Relaxed structures from a DFT study of Ti substituting for Al at the coincidence interface of Al3Sc(111) with Ti(0001)

They can include metastable forms and reference structures, such as a clean host or a free molecule. Learned potentials proposed many of the starting structures, and made any amorphous part.

A periodic cell (Al53Sc18Ti49), relaxed in r2SCAN with the first 24 atoms held:
120
Lattice="8.6688 5.0049 0 -8.6688 5.0049 0 -2.8896 1.6683 23.6332" pbc="T T T"
Ti -2.883 1.686 19.965
Ti -1.45 4.169 19.965
Ti -8.686 6.691 19.965
Ti -5.773 6.691 19.965
Ti -2.906 6.691 19.965
Ti 0.006 6.691 19.965
Ti 2.873 6.691 19.965
Ti -4.34 9.174 19.965
Ti 1.44 9.174 19.965
Ti -4.34 4.182 20.167
Ti 1.44 4.182 20.167
Ti -1.45 9.187 20.167
Al -2.848 3.321 22.355
Al -0.052 3.321 22.355
Al -10.119 5.904 22.355
Al -4.34 5.904 22.355
Al 1.44 5.904 22.355
Al -5.738 8.326 22.355
Al -2.941 8.326 22.355
Al 0.041 8.326 22.355
Al 2.838 8.326 22.355
Sc -7.229 5.851 22.47
Sc -1.45 5.851 22.47
Sc 4.329 5.851 22.47
Sc -1.451 2.515 1.148
Al 1.44 2.488 1.118
Al -8.658 5.025 1.121
Al -5.8 5.024 1.12
Al -2.879 5.026 1.119
Al -0.025 5.027 1.115
Al 2.905 5.027 1.119
Al 5.76 5.026 1.12
Sc -4.338 7.518 1.144
Al -1.449 7.498 1.118
Sc 1.438 7.518 1.149
Al 4.33 7.499 1.12
Al -1.449 0.846 3.508
Al -5.783 3.348 3.509
Al -2.886 3.349 3.517
Al -0.013 3.347 3.513
Al 2.897 3.341 3.503
Sc -7.229 5.846 3.488
Al -4.338 5.851 3.509
Sc -1.452 5.853 3.48
Al 1.438 5.858 3.513
Sc 4.333 5.852 3.488
Al -0.001 8.344 3.517
Al -2.894 8.352 3.511
Al -2.879 1.689 5.859
Al -0.002 1.683 5.867
Sc -4.342 4.177 5.888
Al -1.417 4.197 5.911
Sc 1.48 4.16 5.852
Al 4.346 4.177 5.871
Al -5.771 6.676 5.872
Al -2.882 6.678 5.874
Al 0 6.65 5.91
Al 2.886 6.681 5.869
Sc -1.443 9.195 5.888
Al 1.44 9.173 5.859
Sc -1.463 2.471 8.244
Sc -4.33 7.516 8.226
Sc 1.472 7.556 8.246
Al -4.329 2.536 8.267
Al 1.431 2.554 8.257
Al -5.744 5.02 8.258
Al -2.858 5.002 8.251
Ti 0.016 5.009 8.279
Al 2.849 5.01 8.256
Al 5.792 4.984 8.258
Al -1.419 7.498 8.252
Al -0.016 10.005 8.265
Al 0.04 3.384 10.629
Al 2.842 3.373 10.645
Sc -7.221 5.831 10.552
Al -4.33 5.797 10.65
Al 1.431 5.795 10.628
Sc -1.456 5.856 10.568
Sc 4.35 5.855 10.552
Al -2.841 8.372 10.65
Al -5.718 3.365 10.673
Al -2.924 3.372 10.666
Al 7.238 5.787 10.676
Al -0.04 8.367 10.665
Ti -1.433 2.506 12.846
Ti 1.455 7.508 12.842
Ti -4.332 7.514 12.854
Ti -2.897 4.994 13.046
Ti 2.879 5.01 13.032
Ti -7.226 7.528 13.031
Ti -1.431 7.535 13.043
Ti -4.325 2.514 13.066
Ti -8.665 5.004 13.07
Ti -5.757 5.005 13.052
Ti 0.016 5.004 13.087
Ti -2.872 10.003 13.056
Ti -2.855 1.686 15.274
Ti -1.453 4.146 15.274
Ti -8.686 6.708 15.272
Ti -5.758 6.694 15.266
Ti -2.907 6.696 15.259
Ti 0.025 6.71 15.273
Ti 2.862 6.688 15.271
Ti -4.332 9.161 15.267
Ti 1.459 9.151 15.274
Ti -4.331 4.186 15.384
Ti 1.457 4.176 15.372
Ti -1.445 9.184 15.384
Ti -1.447 2.509 17.638
Ti -4.335 7.513 17.632
Ti 1.443 7.515 17.637
Ti -4.337 2.54 17.746
Ti -5.756 4.999 17.75
Ti -2.916 5 17.747
Ti 2.863 4.997 17.745
Ti -7.225 7.546 17.745
Ti -1.448 7.544 17.747
Ti -0.026 10.003 17.746
Ti 0.027 4.995 17.752
Ti -2.866 10.002 17.751

A periodic cell (Al53Sc18Ti49), relaxed in r2SCAN with the first 24 atoms held:
120
Lattice="8.6688 5.0049 0 -8.6688 5.0049 0 -2.8896 1.6683 23.6332" pbc="T T T"
Ti -2.883 1.686 19.965
Ti -1.45 4.169 19.965
Ti -8.686 6.691 19.965
Ti -5.773 6.691 19.965
Ti -2.906 6.691 19.965
Ti 0.006 6.691 19.965
Ti 2.873 6.691 19.965
Ti -4.34 9.174 19.965
Ti 1.44 9.174 19.965
Ti -4.34 4.182 20.167
Ti 1.44 4.182 20.167
Ti -1.45 9.187 20.167
Al -2.848 3.321 22.355
Al -0.052 3.321 22.355
Al -10.119 5.904 22.355
Al -4.34 5.904 22.355
Al 1.44 5.904 22.355
Al -5.738 8.326 22.355
Al -2.941 8.326 22.355
Al 0.041 8.326 22.355
Al 2.838 8.326 22.355
Sc -7.229 5.851 22.47
Sc -1.45 5.851 22.47
Sc 4.329 5.851 22.47
Sc -1.452 2.515 1.145
Al 1.437 2.493 1.119
Al -8.66 5.028 1.12
Al -5.804 5.028 1.119
Al -2.881 5.027 1.12
Al -0.025 5.028 1.119
Al 2.899 5.028 1.121
Al 5.755 5.028 1.12
Sc -4.343 7.52 1.147
Al -1.453 7.499 1.118
Sc 1.437 7.52 1.145
Al 4.327 7.498 1.119
Al -1.455 0.853 3.511
Al -5.792 3.35 3.511
Al -2.896 3.348 3.51
Al 2.883 3.349 3.513
Al -0.013 3.35 3.512
Sc -7.235 5.855 3.489
Al -4.345 5.857 3.511
Sc -1.455 5.854 3.483
Al 1.434 5.857 3.511
Sc 4.323 5.854 3.489
Al -2.901 8.355 3.512
Al -0.006 8.354 3.51
Al -2.896 1.688 5.863
Al -0.01 1.688 5.871
Al -7.236 4.181 5.863
Sc -4.347 4.185 5.889
Al -1.457 4.183 5.862
Sc 1.432 4.188 5.885
Al 4.321 4.187 5.87
Al -5.791 6.691 5.87
Al -2.902 6.691 5.857
Al -0.009 6.692 5.863
Al 2.877 6.686 5.872
Sc -1.454 9.195 5.888
Al -4.348 2.535 8.244
Sc -1.46 2.515 8.227
Al -8.691 5.018 8.243
Al 0.007 5.011 8.242
Sc -4.33 7.515 8.21
Sc 1.438 7.532 8.227
Al 1.449 2.56 8.306
Al -5.767 5.013 8.255
Al -2.91 5.006 8.261
Al 2.853 4.989 8.304
Al 5.789 5.005 8.257
Al -1.446 7.543 8.262
Sc -7.258 5.821 10.548
Sc -1.415 5.834 10.539
Sc 4.342 5.896 10.548
Al -5.731 3.39 10.643
Al -2.934 3.395 10.648
Al 0.093 3.352 10.648
Al 1.487 5.767 10.648
Al 7.212 5.787 10.642
Al -0.063 8.368 10.648
Al -4.316 5.838 10.674
Al -2.869 8.344 10.674
Ti 2.919 3.333 10.761
Ti -1.46 2.49 12.838
Ti 1.455 7.539 12.839
Ti -4.277 7.484 12.934
Ti -4.329 2.554 13.043
Ti 0.077 4.968 13.009
Ti -5.763 5.053 13.022
Ti -2.916 9.986 13.021
Ti -0.032 9.995 13.042
Ti -2.852 4.999 13.06
Ti 2.897 4.989 13.075
Ti -7.197 7.523 13.076
Ti -1.413 7.494 13.06
Ti -2.867 1.683 15.253
Ti -1.417 4.14 15.254
Ti -8.696 6.682 15.273
Ti -5.758 6.679 15.316
Ti -2.872 6.674 15.311
Ti 0.047 6.679 15.254
Ti 2.877 6.708 15.273
Ti -4.319 9.168 15.315
Ti 1.453 9.162 15.252
Ti -4.327 4.189 15.361
Ti 1.457 4.175 15.411
Ti -1.447 9.178 15.36
Ti -1.445 2.509 17.633
Ti 1.444 7.513 17.633
Ti -4.336 2.536 17.741
Ti -5.754 4.992 17.741
Ti -2.916 4.991 17.748
Ti 0.017 5.002 17.743
Ti -4.336 7.515 17.652
Ti -1.44 7.549 17.748
Ti -2.86 10.004 17.742
Ti -0.021 10.005 17.74
Ti 2.863 5.001 17.753
Ti -7.229 7.545 17.753

A periodic cell (Al53Sc18Ti49, net moment 2 μB), relaxed in r2SCAN with the first 24 atoms held:
120
Lattice="8.6688 5.0049 0 -8.6688 5.0049 0 -2.8896 1.6683 23.6332" pbc="T T T"
Ti -2.883 1.686 19.965
Ti -1.45 4.169 19.965
Ti -8.686 6.691 19.965
Ti -5.773 6.691 19.965
Ti -2.906 6.691 19.965
Ti 0.006 6.691 19.965
Ti 2.873 6.691 19.965
Ti -4.34 9.174 19.965
Ti 1.44 9.174 19.965
Ti -4.34 4.182 20.167
Ti 1.44 4.182 20.167
Ti -1.45 9.187 20.167
Al -2.848 3.321 22.355
Al -0.052 3.321 22.355
Al -10.119 5.904 22.355
Al -4.34 5.904 22.355
Al 1.44 5.904 22.355
Al -5.738 8.326 22.355
Al -2.941 8.326 22.355
Al 0.041 8.326 22.355
Al 2.838 8.326 22.355
Sc -7.229 5.851 22.47
Sc -1.45 5.851 22.47
Sc 4.329 5.851 22.47
Sc -1.453 2.515 1.147
Al 1.439 2.49 1.118
Al -8.659 5.027 1.121
Al -5.802 5.025 1.12
Al -2.88 5.027 1.118
Al -0.025 5.027 1.117
Al 2.903 5.027 1.119
Al 5.758 5.027 1.12
Sc -4.339 7.518 1.142
Al -1.451 7.499 1.117
Sc 1.437 7.519 1.148
Al 4.328 7.499 1.12
Al -1.451 0.849 3.508
Al -5.787 3.349 3.508
Al -0.015 3.348 3.512
Al 2.894 3.342 3.5
Al -2.89 3.35 3.515
Sc -7.232 5.848 3.489
Al -4.342 5.854 3.508
Sc -1.456 5.854 3.477
Al 1.435 5.859 3.511
Sc 4.33 5.854 3.489
Al -0.004 8.347 3.515
Al -2.899 8.354 3.51
Al -2.884 1.691 5.861
Al -0.004 1.688 5.87
Sc -4.35 4.178 5.886
Al -1.434 4.198 5.896
Sc 1.47 4.166 5.858
Al 4.34 4.178 5.87
Al -5.775 6.681 5.87
Al -2.894 6.684 5.866
Al -0.009 6.666 5.894
Al 2.882 6.68 5.871
Sc -1.448 9.201 5.886
Al 1.436 9.176 5.861
Sc -1.461 2.481 8.244
Al -2.869 5.008 8.247
Sc -4.331 7.516 8.228
Al -1.43 7.506 8.249
Sc 1.465 7.549 8.245
Al -4.332 2.535 8.267
Al 1.441 2.553 8.267
Al -5.745 5.018 8.261
Ti 0.013 5.01 8.257
Al 2.854 5.002 8.267
Al 5.793 4.986 8.261
Al -0.017 10.007 8.266
Al 0.048 3.38 10.642
Sc -7.217 5.83 10.554
Al 1.44 5.79 10.641
Sc -1.446 5.85 10.559
Sc 4.354 5.853 10.554
Al -5.721 3.363 10.673
Al -2.924 3.373 10.667
Al 2.856 3.366 10.655
Al -4.325 5.797 10.654
Al 7.239 5.79 10.676
Al -2.84 8.369 10.654
Al -0.041 8.367 10.667
Ti -1.438 2.506 12.853
Ti -4.328 7.512 12.86
Ti 1.452 7.513 12.85
Ti -2.896 4.996 13.048
Ti 2.879 5.007 13.037
Ti -7.224 7.529 13.036
Ti -1.433 7.532 13.045
Ti -4.326 2.514 13.069
Ti -8.667 5.005 13.072
Ti -5.759 5.007 13.055
Ti 0.013 5.005 13.085
Ti -2.875 10.003 13.058
Ti -2.858 1.686 15.278
Ti -1.454 4.147 15.277
Ti -8.687 6.708 15.274
Ti -5.758 6.696 15.271
Ti -2.908 6.696 15.265
Ti 0.023 6.71 15.276
Ti 2.86 6.689 15.273
Ti -4.334 9.16 15.272
Ti 1.457 9.153 15.278
Ti -4.333 4.186 15.383
Ti 1.454 4.177 15.376
Ti -1.447 9.184 15.384
Ti -1.448 2.509 17.639
Ti -4.336 7.514 17.633
Ti 1.442 7.515 17.639
Ti -4.338 2.541 17.746
Ti -2.917 5 17.747
Ti 2.862 4.998 17.746
Ti -7.226 7.546 17.746
Ti -1.449 7.545 17.747
Ti -0.027 10.003 17.746
Ti -5.756 4.999 17.75
Ti 0.025 4.997 17.752
Ti -2.867 10.002 17.751

A periodic cell (Al53Sc18Ti49, net moment 1.4 μB), relaxed in r2SCAN with the first 24 atoms held:
120
Lattice="8.6688 5.0049 0 -8.6688 5.0049 0 -2.8896 1.6683 23.6332" pbc="T T T"
Ti -2.883 1.686 19.965
Ti -1.45 4.169 19.965
Ti -8.686 6.691 19.965
Ti -5.773 6.691 19.965
Ti -2.906 6.691 19.965
Ti 0.006 6.691 19.965
Ti 2.873 6.691 19.965
Ti -4.34 9.174 19.965
Ti 1.44 9.174 19.965
Ti -4.34 4.182 20.167
Ti 1.44 4.182 20.167
Ti -1.45 9.187 20.167
Al -2.848 3.321 22.355
Al -0.052 3.321 22.355
Al -10.119 5.904 22.355
Al -4.34 5.904 22.355
Al 1.44 5.904 22.355
Al -5.738 8.326 22.355
Al -2.941 8.326 22.355
Al 0.041 8.326 22.355
Al 2.838 8.326 22.355
Sc -7.229 5.851 22.47
Sc -1.45 5.851 22.47
Sc 4.329 5.851 22.47
Sc -1.452 2.515 1.145
Al 1.437 2.493 1.119
Al -8.66 5.028 1.119
Al -5.804 5.028 1.119
Al -2.881 5.027 1.119
Al -0.025 5.028 1.118
Al 2.899 5.028 1.12
Al 5.755 5.028 1.119
Sc -4.343 7.52 1.147
Al -1.452 7.499 1.117
Sc 1.437 7.52 1.145
Al 4.327 7.498 1.119
Al -1.455 0.853 3.51
Al -5.791 3.35 3.51
Al -2.896 3.348 3.509
Al 2.883 3.349 3.512
Al -0.013 3.35 3.511
Sc -7.234 5.855 3.487
Al -4.344 5.857 3.51
Sc -1.454 5.853 3.482
Al 1.435 5.857 3.51
Sc 4.323 5.853 3.487
Al -2.901 8.354 3.511
Al -0.005 8.355 3.509
Al -2.896 1.687 5.861
Al -0.009 1.687 5.868
Al -7.235 4.182 5.861
Sc -4.346 4.184 5.886
Al -1.457 4.182 5.86
Sc 1.433 4.188 5.884
Al 4.322 4.187 5.869
Al -5.791 6.691 5.869
Al -2.901 6.69 5.857
Al -0.008 6.693 5.862
Al 2.878 6.686 5.87
Sc -1.453 9.194 5.886
Al -4.348 2.535 8.242
Sc -1.459 2.515 8.224
Al -8.691 5.018 8.242
Al 0.004 5.013 8.24
Sc -4.33 7.516 8.214
Sc 1.438 7.532 8.224
Al 1.447 2.557 8.3
Al -5.768 5.012 8.252
Al -2.91 5.006 8.258
Al 2.855 4.993 8.298
Al 5.79 5.007 8.253
Al -1.446 7.544 8.259
Sc -7.256 5.825 10.544
Sc -1.421 5.838 10.536
Sc 4.34 5.892 10.544
Al -5.733 3.389 10.642
Al -2.932 3.391 10.647
Al 0.078 3.355 10.649
Al 1.476 5.78 10.648
Al 7.212 5.79 10.642
Al -0.059 8.369 10.648
Al -4.316 5.825 10.668
Al -2.859 8.351 10.669
Ti 2.918 3.334 10.773
Ti -1.462 2.489 12.842
Ti 1.455 7.542 12.843
Ti -4.277 7.483 12.928
Ti -4.331 2.557 13.041
Ti 0.076 4.97 13.005
Ti -5.766 5.055 13.022
Ti -2.92 9.987 13.021
Ti -0.036 9.996 13.041
Ti -2.853 4.999 13.058
Ti 2.893 4.998 13.089
Ti -7.208 7.522 13.089
Ti -1.413 7.495 13.058
Ti -2.871 1.684 15.253
Ti -1.418 4.14 15.252
Ti -8.702 6.681 15.275
Ti -5.757 6.681 15.315
Ti -2.874 6.675 15.309
Ti 0.047 6.68 15.253
Ti 2.876 6.714 15.274
Ti -4.32 9.166 15.314
Ti 1.45 9.165 15.252
Ti -4.328 4.191 15.36
Ti 1.452 4.178 15.412
Ti -1.449 9.178 15.36
Ti -1.446 2.51 17.633
Ti 1.443 7.513 17.634
Ti -4.336 2.537 17.742
Ti -5.754 4.992 17.741
Ti -2.916 4.991 17.749
Ti 0.016 5.002 17.744
Ti -4.335 7.514 17.653
Ti -1.441 7.549 17.749
Ti -2.86 10.004 17.742
Ti -0.023 10.004 17.741
Ti 2.863 5.001 17.755
Ti -7.229 7.545 17.756

A slab (Al53Sc18Ti49, net moment 15.1 μB), relaxed in r2SCAN with the first 24 atoms held:
120
Lattice="8.6688 5.0049 0 -8.6688 5.0049 0 0 0 34.34" pbc="T T F"
Ti -2.883 1.686 13.433
Ti -0.016 1.686 13.433
Ti 2.897 1.686 13.433
Ti -1.449 4.169 13.433
Ti 4.33 4.169 13.433
Ti -2.906 6.691 13.433
Ti 0.007 6.691 13.433
Ti 2.873 6.691 13.433
Ti 1.44 9.174 13.433
Ti -4.339 4.182 13.634
Ti 1.44 4.182 13.634
Ti 7.22 4.182 13.634
Al -1.449 0.899 15.823
Al -2.848 3.321 15.823
Al -0.051 3.321 15.823
Al 2.932 3.321 15.823
Al 5.728 3.321 15.823
Al -4.339 5.904 15.823
Al 1.44 5.904 15.823
Al 0.042 8.326 15.823
Al 2.839 8.326 15.823
Sc 1.44 0.845 15.938
Sc -1.449 5.85 15.938
Sc 4.33 5.85 15.938
Ti -4.339 2.514 6.526
Ti -1.45 2.508 6.498
Ti 1.44 2.514 6.526
Ti 4.33 2.508 6.498
Ti -5.78 5.008 6.526
Ti -2.899 5.008 6.526
Ti -0.001 5.008 6.526
Ti 2.881 5.008 6.526
Ti 5.778 5.008 6.526
Ti 8.66 5.008 6.526
Ti -1.45 7.519 6.526
Ti 1.44 7.513 6.498
Ti -2.893 1.677 8.726
Ti -0.007 1.677 8.726
Ti 2.887 1.677 8.726
Ti -7.229 4.175 8.726
Ti -1.45 4.175 8.727
Ti 4.33 4.175 8.726
Ti -2.896 6.682 8.726
Ti -0.003 6.682 8.726
Ti 2.883 6.682 8.726
Ti -4.34 4.179 8.772
Ti 1.44 4.179 8.772
Ti 7.219 4.179 8.772
Ti -1.449 2.511 11.13
Ti 4.33 2.511 11.13
Ti 1.441 7.516 11.13
Ti -4.338 2.547 11.216
Ti 1.441 2.547 11.216
Ti -5.752 4.995 11.216
Ti -2.925 4.995 11.217
Ti 0.027 4.996 11.216
Ti 2.854 4.995 11.216
Ti 5.806 4.996 11.216
Ti 8.634 4.995 11.216
Ti -1.449 7.552 11.216
Al -2.88 1.692 18.222
Al -0.022 1.691 18.224
Al 2.9 1.693 18.221
Al -1.452 4.16 18.221
Sc 1.439 4.184 18.247
Al 4.327 4.162 18.221
Al -2.913 6.697 18.224
Al 0.012 6.698 18.223
Al 2.868 6.697 18.223
Al 1.438 9.168 18.221
Sc -4.342 4.186 18.251
Sc 7.216 4.184 18.251
Al -0.011 0.016 20.613
Al -4.344 2.522 20.613
Sc -1.457 2.516 20.591
Al 1.433 2.525 20.617
Sc 4.319 2.522 20.587
Al -5.782 5.025 20.621
Al -2.907 5.022 20.623
Al -0.004 5.019 20.61
Al 2.876 5.021 20.618
Al 5.77 5.014 20.62
Al -1.458 7.531 20.622
Sc 1.437 7.528 20.59
Al -1.46 0.842 22.969
Sc 1.427 0.852 22.976
Al 5.757 3.332 23.016
Al -5.781 3.366 22.968
Al -2.895 3.36 22.978
Al -0.004 3.352 22.981
Al 2.879 3.355 22.983
Sc -1.436 5.848 22.965
Al -4.332 5.88 23.017
Al 1.442 5.854 22.983
Sc 4.323 5.868 22.977
Al -0.009 8.354 22.98
Sc -4.357 4.16 25.328
Sc 1.438 4.188 25.337
Sc 7.235 4.216 25.328
Al 0.03 1.68 25.369
Al 2.889 1.681 25.381
Al -7.232 4.219 25.37
Al -1.462 4.232 25.374
Al 4.336 4.185 25.38
Ti -2.897 6.691 25.429
Al -0.048 6.68 25.374
Al 2.906 6.66 25.37
Al 5.744 6.674 25.374
Sc -1.44 2.493 27.659
Sc 4.314 2.528 27.748
Sc 1.466 7.531 27.658
Al -4.317 2.503 27.835
Al 1.42 2.456 27.814
Al -8.647 5.011 27.834
Al -5.816 5.045 27.843
Al -2.84 4.997 27.793
Al -0.034 5.039 27.815
Al 5.737 5.038 27.838
Al 2.932 5.072 27.812
Al -1.402 7.49 27.79

A slab (Al53Sc18Ti49, net moment 15.6 μB), relaxed in r2SCAN with the first 24 atoms held:
120
Lattice="8.6688 5.0049 0 -8.6688 5.0049 0 0 0 34.34" pbc="T T F"
Ti -2.883 1.686 13.433
Ti -0.016 1.686 13.433
Ti 2.897 1.686 13.433
Ti -1.449 4.169 13.433
Ti 4.33 4.169 13.433
Ti -2.906 6.691 13.433
Ti 0.007 6.691 13.433
Ti 2.873 6.691 13.433
Ti 1.44 9.174 13.433
Ti -4.339 4.182 13.634
Ti 1.44 4.182 13.634
Ti 7.22 4.182 13.634
Al -1.449 0.899 15.823
Al -2.848 3.321 15.823
Al -0.051 3.321 15.823
Al 2.932 3.321 15.823
Al 5.728 3.321 15.823
Al -4.339 5.904 15.823
Al 1.44 5.904 15.823
Al 0.042 8.326 15.823
Al 2.839 8.326 15.823
Sc 1.44 0.845 15.938
Sc -1.449 5.85 15.938
Sc 4.33 5.85 15.938
Ti -0.008 0.008 6.525
Ti -4.338 2.518 6.524
Ti -1.449 2.513 6.497
Ti 1.441 2.518 6.524
Ti 4.33 2.513 6.497
Ti -5.779 5.013 6.525
Ti -2.898 5.012 6.525
Ti 0 5.013 6.525
Ti 2.881 5.013 6.525
Ti 5.779 5.013 6.525
Ti -1.449 7.523 6.524
Ti 1.441 7.518 6.497
Ti -2.892 1.681 8.726
Ti -0.006 1.681 8.725
Ti 2.887 1.681 8.726
Ti -7.228 4.179 8.726
Ti -1.449 4.179 8.726
Ti 4.33 4.179 8.726
Ti -2.895 6.685 8.725
Ti -0.002 6.686 8.725
Ti 2.884 6.685 8.725
Ti -4.339 4.183 8.771
Ti 1.441 4.183 8.771
Ti 7.22 4.183 8.771
Ti -1.448 2.512 11.13
Ti 4.331 2.512 11.129
Ti 1.441 7.517 11.129
Ti -4.338 2.548 11.215
Ti 1.441 2.549 11.216
Ti -5.752 4.996 11.216
Ti -2.924 4.997 11.215
Ti 0.027 4.997 11.216
Ti 2.855 4.997 11.216
Ti 5.807 4.997 11.215
Ti 8.634 4.997 11.215
Ti -1.448 7.553 11.215
Al -2.878 1.692 18.222
Al -0.022 1.692 18.222
Al 2.902 1.691 18.222
Sc -4.34 4.183 18.248
Al -1.45 4.162 18.221
Al 4.329 4.161 18.22
Sc 7.22 4.184 18.247
Al -2.911 6.696 18.223
Al 0.012 6.696 18.222
Al 2.867 6.696 18.222
Al 1.439 9.167 18.222
Sc 1.44 4.183 18.254
Al -0.008 0.014 20.616
Al -4.339 2.523 20.616
Sc -1.45 2.521 20.59
Al 1.438 2.523 20.62
Sc 4.328 2.518 20.587
Al -5.782 5.019 20.615
Al -2.897 5.021 20.615
Al -0.003 5.019 20.622
Al 2.879 5.019 20.621
Al 5.776 5.019 20.614
Al -1.45 7.526 20.615
Sc 1.437 7.521 20.592
Sc 1.436 0.846 22.977
Al -1.45 0.85 22.973
Al -5.784 3.354 22.972
Al -2.891 3.357 22.979
Al -0.008 3.358 22.987
Al 2.881 3.357 22.98
Al 5.771 3.359 22.971
Al -4.344 5.856 22.971
Sc -1.456 5.861 22.984
Al 1.436 5.857 22.988
Sc 4.332 5.863 22.977
Al -0.005 8.354 22.98
Sc -4.346 4.195 25.311
Sc 7.21 4.194 25.31
Al -2.909 1.683 25.364
Al 0.013 1.667 25.361
Al 2.857 1.663 25.37
Al -7.235 4.207 25.365
Al -1.444 4.234 25.412
Sc 1.438 4.19 25.354
Al 4.336 4.227 25.37
Al -2.885 6.684 25.36
Al -0.04 6.666 25.413
Al 2.913 6.686 25.363
Sc -1.446 2.502 27.679
Sc 4.334 2.519 27.651
Sc 1.461 7.535 27.681
Al 1.435 2.42 27.792
Al -4.315 2.508 27.812
Al -8.649 5.011 27.812
Al -5.792 5.049 27.817
Al -2.852 5.024 27.794
Ti 0.055 4.991 27.836
Al 5.749 5.017 27.815
Al 2.971 5.081 27.796
Al -1.431 7.493 27.796
